compound; space group; system; functional; remark; result
clean Cu(111) surface; -; "reaction [C2F3O2]* + HfCl4 → Cl* + [C2F3O2]HfCl3* at a full inhibitor layer of CF3COOH (bound by CF3COOH → C2O2F3* + ½ H2; 6.1 per nm²), less one molecule per cell,, slab cell with a surface area of 1.48 nm²"; r2SCAN+rVV10; "not checked against measurements; the top may be a constrained point on the way into the layer"; ETS relative to the separated reactants -0.32 eV
gaseous ReOCl2⁺; -; triplet, cation of: dichlorooxorhenium; PBE0-D3(BJ)//ωB97X-D3(BJ); "the singlet is spin-contaminated, so the true gap may differ much; a ground state's spin is unsure"; electronic energy of the singlet state with respect to the triplet state 0.13 eV
an extra K atom in amorphous Na2Si2O5; -; Fermi level at mid-gap; HSE06 on r2SCAN geometries; "not checked against measurements; a learned potential made the glass"; thermodynamically stable charge state 1 e
gas-phase dissociative electron attachment e⁻ + nacnac → CH3NC(CH3)CHC(CH3)NCH2⁻ + H; -; parent molecule: the neutral radical of the N,N'-dimethyl-2,4-pentanediiminato ligand; ωB97M-V//ωB97X-D3(BJ); not checked against measurements; thermochemical threshold at 0 K 1.63 eV
Pt adatom defect in free-standing monolayer h-BN; -; -; DFT-HSE06; not checked against measurements; binding energy of the free neutral atom to the sheet (positive if bound) 1.15 eV
wurtzite OZn; P63mc, hexagonal; Mo dopant on a Zn site (Mo_Zn), direction-averaged, q = +4, n_def = 1e20 cm⁻³, carrier-phonon scattering not included; r2SCAN + T-matrix and Boltzmann transport; "this method missed its lab check on dopants that give free carriers; the change in the bonds probably reaches beyond the atoms calculated; rough, as a distortion around the defect is nearly unstable"; κL (300 K, defect mass perturbation only) 44.9 W m⁻¹ K⁻¹
RuAl(110) (clean surface); -; "Ge atom (in ClGe; bonded to Cl, and to 2 Ru of the surface) of reacted GeCl4 (split into ClGe (on Ru) and 3 × Cl (on Al and Ru)), at a coverage of 1.00/nm²"; r2SCAN+rVV10; other products may be lower; "germanium–chlorine bond length 2.15 angstrom; shortest Ge(adsorbate)–Ru(surface) bond length 2.30 angstrom; maximum bond length r_max(Ge–Ru_surf) 2.42 angstrom; vertical distance above the highest heavy atom of the adsorbate-free surface 1.9 angstrom"
amorphous-phase InGaZnO4; -; "In atom (neighbours O at 2.03, 2.13, 2.17 and 2.22 Å; H at 1.78 Å; nearest metal Zn at 3.02 Å; 1.78 Å from the defect) at an O vacancy holding two H (charge +2; as one H on metal and a hydroxyl; the missing O was bonded to 3 In; nearest metals In at 2.0 Å, In at 2.1 Å, In at 2.3 Å, Zn at 3.1 Å and In at 3.2 Å)"; LAK on r2SCAN geometries; "such values missed their lab check, which had only other elements; a learned potential made the glass"; "QCC C_Q for In-115 410 MHz; electric field gradient asymmetry parameter 0.83"
Te2W; Pmn21, orthorhombic; r2SCAN-optimized geometry with lattice parameters a < b < c; DFT-r2SCAN; "without dispersion, so weakly bound layers or chains may lie too far apart; its Fermi surface is small, so slight doping could change this greatly"; Fermi velocity averaged over the Fermi surface 3.09 ×10⁵ m/s
the gas-phase reaction MoOF4 + cyclo[OSiH2OSiH2OSiH2] → MoO(OSiH2OSiH2OSiH2F)F3; -; "second reactant: a molecular model of a siloxane ring of three Si; surface modeled: silica"; ωB97M-V//ωB97X-D3(BJ) (ωB97X-V for some structures); not checked against measurements; Δ‡H at 298 K (singlet PES, referenced to separated reactants) 17.4 kJ mol⁻¹
diamond cubic Si; Fd-3m; interstitial Ca, net spin 1 μB at charge +1 and 2 μB at charge 0; DFT-r2SCAN; "the spin is unsure; this method missed its lab check"; "(1+/0) charge transition level above the VBM 0.75 eV; (1+/0) charge transition level below the CBM 0.02 eV"
W at the [1-10]-tilt Σ11 (113) symmetric grain boundary in fcc Rh; -; replacing Rh, 8.35 solute atoms per nm²; LAK + Landauer transport; "the same calculation in r2SCAN missed its lab check on pure metals' clean boundaries; the solute hardly binds there; the solute's site lies off the boundary plane; may not be converged"; "impurity-induced excess boundary resistance (resistance × area) 0.589 fΩ m²; area-specific resistance 0.775 fΩ m²; mean electron reflection probability 64.9 %; area-normalized Landauer conductance 0.8369 ×10¹⁵ S/m²"
reconstruction of the clean β-phase Si3N4 (0001) face, with 2.0 N removed per nm² and 3 Cl put in place of each; -; A = 1.50 nm² per surface cell; r2SCAN+rVV10; a rebuilt layer, which a real surface needn't reach; "⟨q_Bader⟩ before modification, surface Si sites taking up 1 added Cl 3.09 e; mean atoms-in-molecules (AIM) Bader charge after the modification for surface Si having 1 added Cl in its coordination shell 3.17 e; pre-modification average Si–N back-bond distance (bonds that remain unbroken) at surface Si sites that bind 1 added Cl 1.771 angstrom; mean d(Si–N) of intact back bonds, post-modification, surface Si with 1 added Cl 1.727 angstrom"
Si2Ti; Cmcm, orthorhombic; Si interstitial (Si_i); PBEsol + transition-state theory with r2SCAN vibrations; the same calculation in r2SCAN missed its lab check on diffusion in compounds; log10(D_defect,a / cm² s⁻¹) at 300 °C -9.4
gas-phase formation of MoClF5 and BCl2F from MoF6 and BCl3 via ligand exchange; -; -; transition-state theory with Eckart tunneling on PW6B95-D3(BJ)//ωB97X-D3(BJ); not checked against measurements; "log10 of the bimolecular rate constant in cm³/(molecule·s) at 100 °C (high-pressure limit) -23.5; log10 of the bimolecular rate constant in cm³/(molecule·s) at 200 °C (high-pressure limit) -21.5; log10 of the bimolecular rate constant in cm³/(molecule·s) at 300 °C (high-pressure limit) -20.2; log10 of the bimolecular rate constant in cm³/(molecule·s) at 400 °C (high-pressure limit) -19.3"
gas-phase dissociation Zr(NMe2)3⁺ → Zr(NMe2)2 + NMe2⁺; -; -; ωB97M-V//ωB97X-D3(BJ); "not checked against measurements; a ground state's spin is unsure; spin-contaminated; the ion is taken intact, though it has a lower isomer"; dissociation energy (T = 0 K) 7.50 eV